First-principles data

compound  symmetry  theory  calculated bandgap [eV]
monoclinic ZnLuPO  C2/m  r2SCAN  1.4
tetragonal Rb4OBr2  I4/mmm  HSE03  1.5